| Compound | Case | Functional | Remark | EA [eV] |
|---|---|---|---|---|
| Sb$_{2}$SeTe$_{2}$ | 2D slab, -0.5% biaxial strain in its plane | DFT (PBE) | doubtful | 4.70 |
| Hf$_{2}$ZrS$_{2}$Se$_{4}$ | 2D slab, +2.25% uniaxial strain in its plane, at right angles to a shortest lattice vector, other dimensions held | DFT-LDA | doubtful | 5.18 |
| PbTiCl3I3 | sheet | HSEsol | - | 4.79 |
| V$_{2}$MoO$_{8}$ | 2D slab, +0.5% uniaxial strain along a shortest lattice vector | r2SCAN meta-GGA | doubtful | 7.16 |